Calculated properties

Li2HfZrRh2Ge2 (space group P-4m2) by HSE06 -> calculated electronic band gap 1.99 eV
La2Co3RuGe4 (space group P-4m2) by r2SCAN (remark: metallic, and in good metals electrons carry most of the heat) -> B/G ratio 1.65, compressional wave velocity 5.06 km/s, transverse sound velocity 2.93 km/s, mean sound speed 3.25 km/s, θD 372 K, lower limit of lattice thermal conductivity 0.90 W m-1 K-1
YSc2Au4In (space group R-3m) by r2SCAN -> ρλ figure of merit along the worst transport axis 22.8 ×10⁻¹⁶ Ω m²
barium superoxide (space group P21/c) by r2SCAN -> magnetization 0.27 T